First-principles data

Compound & Case & Functional & Remark & Result \\
\hline
AlN with dual cation substitution by Ca (8.33%) and Hf (8.33%) in the layered-hexagonal (h-BN-type) phase, layers held planar & wz (0001) in-plane lattice, ε∥ = -3%, 1 SQS, Al40Ca4Hf4N48 & LDA & not checked against measurements & a lattice parameter 3.090 Å; lattice parameter c 4.714 Å \\
(001) rs-MgO/rs-ZnO SL & 1 cation planes alternating with 1, at zero stress, P4/mmm space group, pseudo-cubic axes ordered a ≤ b & r²SCAN+rVV10 & not checked against measurements & unit cell parameter a 4.229 Å; lattice parameter b 4.229 Å; c 4.222 Å; unit-cell volume per formula unit (V/Z) 18.88 Å^3 \\
GaN:Fe (8.33 cat%), layered hexagonal structure with the layers fixed flat & stress-free, Ga44Fe4N48 SQS supercell, one configuration & r2SCAN & not checked against measurements & a lattice parameter 3.312 Å; lattice parameter c 4.716 Å \\
cubic rocksalt (B1) GaN with lithium and tantalum substituting 4.17% and 4.17% of the cations, respectively & stress-free, Ga44Li2Ta2N48 SQS supercell, one configuration & r2SCAN & not checked against measurements & a lattice parameter 4.235 Å \\
perovskite BaZrO3 with 1 C for Zr in 8 formula units & stress-free, space group Cm, pseudocubic axes a ≤ b ≤ c & PBEsol & not checked against measurements & unit cell parameter a 4.173 Å; lattice parameter b 4.181 Å; c 4.181 Å; unit-cell volume per formula unit (V/Z) 72.91 Å^3; average bond angle at anions shared by neighboring octahedra 167.3 degrees; maximum deviation of the cell angles from 90° 0.7 degrees \\
layered hexagonal (held flat) ZnO with Cd on 8.33% of the cation sites & clamped to the wurtzite phase's (0001) plane at +2% biaxial strain, one quasi-random Zn44Cd4O48 cell & PBEsol & not checked against measurements & a lattice parameter 3.325 Å; lattice parameter c 4.766 Å \\
Hf0.5Zr0.5O2:Ti (Pca2₁, Ti on 12.5% of cation sites) & (111) growth plane, +2% biaxial strain, disorder represented by a single quasi-random Hf14Zr14Ti4O64 supercell & LDA & not checked against measurements & a lattice parameter 5.237 Å; lattice constant b 4.984 Å; lattice parameter c 5.017 Å \\
AlN with dual cation substitution by Ca (8.33%) and Zr (8.33%) in the layered-hexagonal (h-BN-type) phase, layers held planar & wz (0001) in-plane lattice, ε∥ = -2%, 1 SQS, Al40Ca4Zr4N48 & r2SCAN & not checked against measurements & a lattice parameter 3.146 Å; lattice parameter c 4.778 Å \\